Computed values

Q: What does r²SCAN give for CaMnOS (space group Cmc21) (remark: not the ground state)?
A: The orientationally averaged effective hole mass (harmonic average) is 1.411 m0 and the maximum local spin moment is 4.057 μ_B.